{"compound": "SrAs2Se3S", "space_group": "P1, No. 1", "system": "P1 configuration, 41% heteroatomic pairs", "method": "SCAN", "remark": "doubtful: it includes the strain energy of another functional's geometry", "total energy minus that of the P1 configuration in which 54% of pairs are unlike [meV per atom]": 6.282}